Calculated properties

In vacancy in the vicinity of the a-In₂O₃/a-HfO₂ interface (3.0 Å into the amorphous In2O3 from interface 1) was studied in r2SCAN (remark: one site in one model; a metastable level in HSE06; the glass itself may hold the carrier; includes a wider rearrangement of the stack; the same calculation in HSE06 missed its lab check), where its Et − Ev (+1/0), a-In₂O₃ equals 0.75 eV, its Et − Ev (0/-1), a-In₂O₃ equals 0.68 eV and its Et − Ev (-2/-3), a-In₂O₃ equals 0.40 eV.